DFT results

According to r2SCAN meta-GGA, PbAgTm (#189) has a modulus of rigidity (G) of 35.2 GPa, a Young's modulus E of 91.5 GPa, a ν of 0.30, a mass per unit volume of 11.2 g/cm3, a hydrostatic bulk modulus of 76.3 GPa and an A^U of 0.22.
According to r2SCAN meta-GGA, Ga7Au4Y3 (#12) has a modulus of rigidity (G) of 47.2 GPa, a Young's modulus E of 122 GPa, a ν of 0.30, a mass per unit volume of 9.61 g/cm3, a hydrostatic bulk modulus of 99.3 GPa and an A^U of 0.27.
At the r2SCAN meta-GGA level, Fe5Co3 (Pmmm) shows a modulus of rigidity (G) of 116 GPa, a Young's modulus E of 291 GPa, a ν of 0.26, a mass per unit volume of 8.29 g/cm3, a hydrostatic bulk modulus of 200 GPa and an A^U of 0.42.
At the r2SCAN meta-GGA level, Rh2MoGa (P4/mmm) shows a modulus of rigidity (G) of 126 GPa, a Young's modulus E of 323 GPa, a ν of 0.29, a mass per unit volume of 11 g/cm3, a hydrostatic bulk modulus of 252 GPa and an A^U of 0.45.